formula  space group  method  result
AcFeCoB₂  No. 119  r²SCAN  abs(m_spin) on Fe (SOC) 0.58 μB; abs(m_spin) on Co (SOC) 0.34 μB; net μ_spin (SOC) 0.14 μB per formula unit
La₆BiAs₂Se₃  No. 12  r2SCAN+rVV10  ΔHf -2.0 eV atom⁻¹